DFT results

Compound & Space group & Case & Theory & Remark & E_form [eV] \\
\hline
Ga3Al4N7 & C2/m, monoclinic & neutral vacancy on the Al sublattice (VAl) (site 2 of 2), 42-site supercell, all Δμ = 0 relative to the elemental phases & BEEF-vdW & doubtful: it includes the strain energy of another functional's geometry & 6.66 \\
TiSn3S6Se2 & C2, monoclinic & neutral S-on-Sn antisite (SSn) (next to 4 S and 2 Se), 24-site supercell, all Δμ = 0 relative to the elemental phases & HSE & doubtful: it includes the strain energy of another functional's geometry & 2.50 \\
MgZnS2 & P-4m2 & neutral Zn vacancy, under +1.5% of biaxial strain in the (001) plane, 32-atom cell, from the pure elements & GGA-PBEsol & - & 4.66 \\
AgSn5 & Fmmm, orthorhombic & neutral Ag-on-Sn antisite (AgSn) (site 2 of 3), 24-atom cell, Sn-rich growth conditions & rev-vdW-DF2 & doubtful: it includes the strain energy of another functional's geometry & -0.85 \\
Ta2Ru & Cmcm, orthorhombic & neutral vacancy on the Ta sublattice (VTa) (next to 4 Ru and 10 Ta), 36-atom cell, Ru-rich growth conditions & r²SCAN & - & 2.11 \\
Ga7P3As4 & Imm2, orthorhombic & neutral P-on-As antisite (PAs) (site 1 of 4), 28-site supercell, all Δμ = 0 relative to the elemental phases & r²SCAN & - & -0.13 \\
MnAt2 & C2/m & neutral Li interstitial, 36-atom cell, At-rich & r²SCAN & doubtful: it includes the strain energy of another functional's geometry & 0.02 \\
CaRh2GaGe & I4mm & neutral Ca vacancy, 25-atom cell, from the pure elements & r²SCAN & - & 3.60 \\
HfNb2V3N6 & P3m1, trigonal & neutral vacancy on the Hf sublattice (v_Hf), 48-site supercell, all Δμ = 0 relative to the elemental phases & HSE & doubtful: it includes the strain energy of another functional's geometry & 1.31 \\
Hf4SiN2 & Cmcm, orthorhombic & neutral native Hf interstitial (Hf_i), 42-site supercell, all Δμ = 0 relative to the elemental phases & GGA-PBEsol & - & 7.54 \\
Cs2NH5 & Cm & neutral H vacancy (site 1 of 4), 32-atom cell, from the pure elements & AM05 & - & 1.17 \\
Hf4Ir3Zn & I4/mmm & neutral Hf-on-Zn antisite, 32-atom cell, from the pure elements & GGA-PBEsol & - & 0.75 \\
MgNbZn2 & P4/mmm, tetragonal & neutral Mg-on-Nb antisite (MgNb), 32-site supercell, all Δμ = 0 relative to the elemental phases & GGA-PBEsol & - & 0.34 \\
LaPSe & Pnma, orthorhombic & neutral vacancy on the La sublattice (VLa), 24-site supercell, all Δμ = 0 relative to the elemental phases & SevenNet-l3i5 (machine-learned potential) & - & 5.53 \\
Mg5PtZn4 & P4/mmm, tetragonal & neutral vacancy on the Zn sublattice (VZn) (8-fold site), 40-site supercell, all Δμ = 0 relative to the elemental phases & PET-OMat-S (machine-learned potential) & doubtful: it relaxed to a cell whose proportions differ from the given one's by over 8% & 0.34 \\
Cs2Pb2STe2 & C2/m, monoclinic & neutral vacancy on the Cs sublattice (VCs), 28-site supercell, all Δμ = 0 relative to the elemental phases & r²SCAN & - & 2.55 \\
Sc4RhNi2 & R-3m & neutral Sc vacancy (11-fold site), 28-atom cell, from the pure elements & LDA & doubtful: it includes the strain energy of another functional's geometry & 2.16 \\
GaAl7N7As & Pm & neutral N vacancy (site 1 of 7), 32-atom cell, from the pure elements & PET-OMat-S (machine-learned potential) & - & 4.70 \\
BaNi2Ga2 & I4/mmm, tetragonal & neutral vacancy on the Ni sublattice (VNi), 25-site supercell, all Δμ = 0 relative to the elemental phases & GGA-PBEsol & - & 0.16 \\
In3Ga2Al3As8 & P222 & neutral As-on-Al antisite (site 2 of 2), 32-atom cell, from the pure elements & MACE-MPA-0+D3(BJ) (machine-learned potential) & - & 1.88 \\
SrPd3Si & P4/nmm & neutral Pd vacancy (9-fold site), 40-atom cell, from the pure elements & OFR2 & doubtful: it includes the strain energy of another functional's geometry & 1.30 \\
TaW2Mo & Pmmm, orthorhombic & neutral vacancy on the W sublattice (VW) (next to 4 Ta and 4 W), 32-site supercell, all Δμ = 0 relative to the elemental phases & PET-OMat-S (machine-learned potential) & - & 3.54 \\
MgPtAl & Pnma, orthorhombic & neutral vacancy on the Pt sublattice (VPt), 24-site supercell, all Δμ = 0 relative to the elemental phases & vdW-DF-cx & doubtful: it includes the strain energy of another functional's geometry & 2.95 \\
AgH2SO5 & P-1, triclinic & neutral vacancy on the Ag sublattice (VAg) (site 1 of 2), 36-site supercell, all Δμ = 0 relative to the elemental phases & r2SCAN+D3(BJ)-ATM & - & 1.58 \\
Cd2Zn3SSe4 & R3m & neutral Zn vacancy (site 1 of 3), 30-atom cell, from the pure elements & r²SCAN & - & 3.75 \\
In5SnSb3Te & P1, triclinic & neutral vacancy on the In sublattice (VIn) (site 3 of 5), 30-site supercell, all Δμ = 0 relative to the elemental phases & optPBE-vdW & doubtful: it includes the strain energy of another functional's geometry & 1.00 \\
Rh3CoAl4 & P4/mmm, tetragonal & neutral vacancy on the Al sublattice (VAl) (8-fold site), 32-site supercell, all Δμ = 0 relative to the elemental phases & GGA-PBEsol & - & 2.82 \\
CsCdZn3As3 & Pmm2, orthorhombic & neutral vacancy on the As sublattice (VAs) (next to 2 Cd and 6 Zn), 32-site supercell, all Δμ = 0 relative to the elemental phases & PET-MAD-S 1.6 (machine-learned potential) & - & 1.47 \\
CaCoGa4 & Pmma & neutral Ga-on-Ca antisite, 24-atom cell, from the pure elements & HSE & doubtful: it includes the strain energy of another functional's geometry & 2.03 \\
InAl3N4 & Pm & neutral N vacancy (site 3 of 8), 32-atom cell, from the pure elements & r²SCAN & - & 3.95 \\
Hg2Zn4SeTe5 & P3m1, trigonal & neutral Zn-on-Hg antisite (ZnHg) (next to 3 Se and 1 Te), 48-site supercell, all Δμ = 0 relative to the elemental phases & r²SCAN & - & -0.89 \\
Ta4VN5 & P-6m2, hexagonal & neutral vacancy on the Ta sublattice (v_Ta) (site 2 of 2), 40-site supercell, all Δμ = 0 relative to the elemental phases & HSE & doubtful: it includes the strain energy of another functional's geometry & 4.19 \\